r²SCAN+U predicts that the V 2p3/2 level in kagome-staircase nickel orthovanadate has an E_B referred to the valence-band maximum (VBM) of 517.20 eV. HSE06 gives the Ba 3d5/2 level in orthorhombic BaZn2Si2O7 (#63) an E_B referred to the valence-band maximum (VBM) of 773.60 eV. r²SCAN predicts that the O 1s level in monoclinic Sr2SnMoO6 (#14) (reference: IrO2, in space group 136) has an E_B referred to the valence-band maximum (VBM) of 529.96 eV, a XPS binding energy shift of -0.04 eV, an initial-state term of the binding energy shift ΔE_B of -0.79 eV and a final-state contribution to the CLS of 0.75 eV. r²SCAN predicts that the Nb 3d level in monoclinic gadolinium orthoniobate (#15) (reference: niobium, in space group 229) has an E_B referred to the valence-band maximum (VBM) of 204.41 eV, a XPS binding energy shift of 2.11 eV, an initial-state term of the binding energy shift ΔE_B of 0.22 eV and a final-state contribution to the CLS of 1.90 eV. HSE06 gives the Te 3d5/2 level in 2H-tungsten(IV) telluride an E_B referred to the valence-band maximum (VBM) of 569.57 eV. r²SCAN predicts that the O 1s core level of 2H-BaNiO3 (P63/mmc) (reference: IrO2, in space group 136) has an E_B referred to the valence-band maximum (VBM) of 528.09 eV, a XPS binding energy shift of -1.91 eV, an initial-state term of the binding energy shift ΔE_B of -2.52 eV and a final-state contribution to the CLS of 0.61 eV. HSE06 predicts that the Cd 3d5/2 level in cubic ordered Hg0.25Cd0.75Te (#215) has an E_B referred to the valence-band maximum (VBM) of 402.22 eV. r²SCAN predicts that the Al 2p core level of InAl2Sb3 (Cc) (reference: aluminium, in space group 225) has an E_B referred to the valence-band maximum (VBM) of 72.92 eV, a XPS binding energy shift of 0.22 eV, an initial-state term of the binding energy shift ΔE_B of -0.15 eV and a final-state contribution to the CLS of 0.36 eV. r²SCAN gives the O 1s level in orthorhombic indium oxide fluoride (#70) (reference: IrO2, in space group 136) an E_B referred to the valence-band maximum (VBM) of 528.15 eV, a XPS binding energy shift of -1.85 eV, an initial-state term of the binding energy shift ΔE_B of -3.40 eV and a final-state contribution to the CLS of 1.55 eV. r²SCAN gives the O 1s level in orthorhombic strontium zirconium trioxide (#62) (reference: IrO2, in space group 136) an E_B referred to the valence-band maximum (VBM) of 527.44 eV, a XPS binding energy shift of -2.56 eV, an initial-state term of the binding energy shift ΔE_B of -4.09 eV and a final-state contribution to the CLS of 1.53 eV. HSE06 predicts that the Al 2p3/2 level in ferroelectric barium aluminum oxide has an E_B referred to the valence-band maximum (VBM) of 70.26 eV. r²SCAN+U predicts that the P 2p3/2 level in triclinic iron(II) diphosphate (#2) has an E_B referred to the valence-band maximum (VBM) of 134.86 eV. r²SCAN predicts that the Ge 3d level in rhombohedral germanium(II) telluride (reference: germanium, in space group 227) has an E_B referred to the valence-band maximum (VBM) of 29.75 eV, a XPS binding energy shift of 0.39 eV, an initial-state term of the binding energy shift ΔE_B of 0.47 eV and a final-state contribution to the CLS of -0.07 eV. r²SCAN predicts that the Nb 3d level in B-diniobium pentoxide (reference: niobium, in space group 229) has an E_B referred to the valence-band maximum (VBM) of 204.62 eV, a XPS binding energy shift of 2.32 eV, an initial-state term of the binding energy shift ΔE_B of 0.64 eV and a final-state contribution to the CLS of 1.67 eV. HSE06 gives the Ge 3d5/2 core level of Bi12GeO20 (I23) an E_B referred to the valence-band maximum (VBM) of 28.12 eV. r²SCAN gives the O 1s core level of orthorhombic-I HfO2 (Pbca) (reference: IrO2, in space group 136) an E_B referred to the valence-band maximum (VBM) of 527.94 eV, a XPS binding energy shift of -2.06 eV, an initial-state term of the binding energy shift ΔE_B of -3.71 eV and a final-state contribution to the CLS of 1.65 eV. HSE06 predicts that the O 1s core level of monoclinic BaBiO3 (C2/m) has an E_B referred to the valence-band maximum (VBM) of 527.51 eV. HSE06 gives the O 1s core level of C6H11N9O10 (P21) an E_B referred to the valence-band maximum (VBM) of 529.88 eV. r²SCAN predicts that the W 4f level in hexagonal ordered W0.75Mo0.25S2 (#187) (reference: tungsten, in space group 229) has an E_B referred to the valence-band maximum (VBM) of 32.24 eV, a XPS binding energy shift of 0.84 eV, an initial-state term of the binding energy shift ΔE_B of 0.58 eV and a final-state contribution to the CLS of 0.26 eV. HSE06 gives the La 3d5/2 level in tetragonal lanthanum oxytelluride (#139) an E_B referred to the valence-band maximum (VBM) of 828.10 eV. HSE06 predicts that the C 1s level in monoclinic disilver carbonate (#11) has an E_B referred to the valence-band maximum (VBM) of 287.39 eV. HSE06 gives the Zn 2p3/2 level in cubic ordered Cd0.75Zn0.25Te (#215) an E_B referred to the valence-band maximum (VBM) of 1018.63 eV. HSE06 gives the Pt 4f7/2 level in cooperite (platinous sulfide) an E_B referred to the valence-band maximum (VBM) of 70.33 eV. HSE06 predicts that the As 3d5/2 level in aluminium arsenide has an E_B referred to the valence-band maximum (VBM) of 39.52 eV. HSE06 gives the W 4f7/2 level in tetragonal calcium wolframate (#88) an E_B referred to the valence-band maximum (VBM) of 32.06 eV. HSE06 predicts that the Mg 2p3/2 core level of MgCuP (P4/nmm) has an E_B referred to the valence-band maximum (VBM) of 50.74 eV.